* W6Pb2GeP3 (Cmm2): PET-OMAD-S (machine-learned potential) shear modulus (Hill average) 86.39 GPa, Young's modulus (Hill average) 213.1 GPa, highest zone-centre vibration of the computed cell 367.7 cm⁻¹, energy of mixing from W2GeP and W2PbP in the P4mm structure 58.27 meV/atom, Poisson's ratio (Hill average) 0.233, longitudinal speed of sound in a polycrystal 4.221 km/s
* Zr3RuAl3Sn2 (P-62m): MACE-MPA-0 (machine-learned potential) shear modulus (Hill average) 39.08 GPa, Young's modulus (Hill average) 103.4 GPa, elastic constant C11 131.7 GPa, elastic constant C12 84.98 GPa, elastic constant C13 73.42 GPa, elastic constant C33 146.6 GPa
* K6B2SbAsP2 (P1): SevenNet-l3i5 (machine-learned potential) shear modulus (Hill average) 5.22 GPa, Young's modulus (Hill average) 13.89 GPa, highest zone-centre vibration of the computed cell 988.3 cm⁻¹, energy of mixing from K6B2AsP3 and K6B2Sb3As in the P1 structure -7.336 meV/atom, Poisson's ratio (Hill average) 0.330, longitudinal speed of sound in a polycrystal 3.063 km/s
* CuHg2GaTe3S (Cm): PET-OMat-S (machine-learned potential) shear modulus (Hill average) 17.50 GPa, Young's modulus (Hill average) 46.20 GPa, highest zone-centre vibration of the computed cell 266.7 cm⁻¹, energy of mixing from CuHg2GaTe4 and CuHg2GaS4 in the I-42m structure 15.01 meV/atom, Poisson's ratio (Hill average) 0.320, longitudinal speed of sound in a polycrystal 3.158 km/s